| Formula | Space group | System | Theory | Remark | Result |
|---|---|---|---|---|---|
| Au2InSn3 | P-6m2, no. 187 | neutral Sn antisite on the In site, 36-atom simulation cell | DFT (PBEsol) | - | density of states within about 0.4 eV of the Fermi level 0.432 states/eV per atom |
| BaAgAlH6 | F-43m | (110) surface, 10.8 Å film | DFT (r2SCAN) | - | electron affinity 3.61 eV |
| BaN3Cl | P21/m, no. 11 | - | mBEEF | - | calculated band gap 4.72 eV |
| Ba4SbI5 | C2/m | (100) surface, 10.1 Å film | DFT-LDA | - | calculated band gap 1.42 eV |
| VPdNi4 | F-43m, no. 216 | neutral N in an interstitial position, 24-atom simulation cell | DFT (PBEsol) | - | density of states within about 0.4 eV of the Fermi level 1.024 states/eV per atom |
| Pt3Se4 | R-3m, no. 166 | neutral Pt vacancy (next to 6 Se), supercell of 28 atoms, under selenium-rich conditions | PET-OMat-S (machine-learned potential) | doubtful: it includes the strain energy of another functional's geometry | formation energy 2.28 eV |
| Pb2GeTe2Se | C2/c, no. 15 | - | DFT (r2SCAN) | - | volume 30.3 Å³ per atom |
| VNbCSn | P-6m2, no. 187 | (11-20) slab, 4.7 Å slab | DFT (r2SCAN) | - | surface energy 1.97 J/m² |